Simulation summary

Calculations on the etch step (*O)SiF3 + H2(g) → *OH + SiHF3(g) (H2 breaking the last Si-O back bond; once the site has reacted with 2 HF) on a-SiO2 with 4.1 surface OH sites per nm² (Si center with bond distances of 1.56, 1.57 and 1.57 Å to F and 1.60 Å to O before reaction, 1.60 Å bond cleaved, 1.45 nm² simulation cell) with RPBE//r²SCAN+rVV10 (remark: not checked against measurements; a better way to the gas may need less; one patch of a glass that a learned potential made; one site of one small amorphous model; the surface is metastable, as it has a lower form) yield an E_des of the gaseous product of 0.01 eV.